## CoGe₃V₁₂ in Pmmm
r2SCAN meta-GGA results
field gradient Vzz (Co): 0.60 ×10²¹ V/m²
field gradient's asymmetry (Co): 0.88
quadrupole coupling size (Co): 6.05 MHz
highest NQR line (Co): 1.19 MHz